{"formula": "RhZn₇", "sg": "Fm3̄m", "xc": "SG4", "B0 [GPa]": 126}
{"formula": "CuAu-type InGaAs₂", "xc": "SevenNet-l3i5 (machine-learned potential)", "B0 [GPa]": 53}
{"formula": "FeCo₂Ga", "sg": "Fm3̄m", "xc": "r2SCAN meta-GGA", "B0 [GPa]": 202}
{"formula": "Au₅Cu₃", "sg": "P4/mmm", "xc": "MACE-MPA-0 (machine-learned potential)", "B0 [GPa]": 131}
{"formula": "Mn5Co3B8", "sg": "Cm", "xc": "PET-OMat-S (machine-learned potential)", "B0 [GPa]": 244}
{"formula": "Li2Sc2SiS6", "sg": "Cc", "xc": "HSE06 hybrid DFT", "B0 [GPa]": 26}
{"formula": "MoBO4", "sg": "I-4", "xc": "PET-OMat-S (machine-learned potential)", "remark": "doubtful: it relaxed to a cell whose proportions differ from the given one's by over 8%", "B0 [GPa]": 18}
{"formula": "CdGaAlSe₃Te", "sg": "P1", "xc": "HSE06 hybrid DFT", "remark": "doubtful: the result may have an error that comes from the set-up or the analysis", "B0 [GPa]": 45}